First-principles data

Within r2SCAN+U+rVV10, rhombohedral NiCo3O8 (R-3m, rhombohedral) is found to have a mean Bader charge on nickel atoms of 1.55 e, a mean Bader charge on cobalt atoms of 1.69 e and a mean Bader charge on oxygen atoms of -0.83 e.

Within r²SCAN, tetragonal YAgF4 (P4/mmm, tetragonal) is found to have a mean Bader charge on silver atoms of 0.81 e, a mean Bader charge on yttrium atoms of 2.42 e and a mean Bader charge on fluorine atoms of -0.81 e.

tetragonal CoNiZn2 (P4/mmm, tetragonal) was studied in r²SCAN, where its mean Bader charge on cobalt atoms equals -0.04 e, its mean Bader charge on nickel atoms equals -0.26 e and its mean Bader charge on zinc atoms equals 0.15 e.

Within r²SCAN, trigonal Ba6Pd2Ag (P-31m, trigonal) is found to have a mean Bader charge on barium atoms of 0.86 e, a mean Bader charge on palladium atoms of -1.75 e and a mean Bader charge on silver atoms of -1.64 e.

Within r2SCAN+rVV10, rhombohedral In2BiTe (R-3m, rhombohedral) is found to have a mean Bader charge on indium atoms of 0.53 e, a mean Bader charge on bismuth atoms of -0.38 e and a mean Bader charge on tellurium atoms of -0.68 e.

Within r²SCAN, monoclinic CrTi2Se4 (C2/m, monoclinic) is found to have a mean Bader charge on chromium atoms of 1.15 e, a mean Bader charge on titanium atoms of 1.55 e and a mean Bader charge on selenium atoms of -1.06 e.

Within r2SCAN+rVV10, hexagonal rubidium auride oxide (P6_3/mmc, hexagonal) is found to have a mean Bader charge on rubidium atoms of 0.75 e, a mean Bader charge on gold atoms of -0.84 e and a mean Bader charge on oxygen atoms of -1.42 e.

monoclinic Zr2Rh2Ge (C2/c, monoclinic) was studied in r²SCAN, where its mean Bader charge on zirconium atoms equals 1.60 e, its mean Bader charge on rhodium atoms equals -1.22 e and its mean Bader charge on germanium atoms equals -0.76 e.

Within r²SCAN, tetragonal TiCuSn (I4/mmm, tetragonal) is found to have a mean Bader charge on titanium atoms of 1.24 e, a mean Bader charge on copper atoms of -0.36 e and a mean Bader charge on tin atoms of -0.89 e.

Within r2SCAN+rVV10, trigonal HgCdS2 (P3m1, trigonal) is found to have a mean Bader charge on mercury atoms of 0.60 e, a mean Bader charge on cadmium atoms of 0.94 e and a mean Bader charge on sulfur atoms of -0.77 e.

cubic Rb2LiUCl6 (Fm-3m, cubic) was studied in r2SCAN+U, where its mean Bader charge on rubidium atoms equals 0.90 e, its mean Bader charge on lithium atoms equals 0.92 e, its mean Bader charge on uranium atoms equals 2.10 e and its mean Bader charge on chlorine atoms equals -0.80 e.

hexagonal URuSn (P-62m, hexagonal) was studied in r²SCAN, where its mean Bader charge on uranium atoms equals 1.33 e, its mean Bader charge on ruthenium atoms equals -1.21 e and its mean Bader charge on tin atoms equals -0.13 e.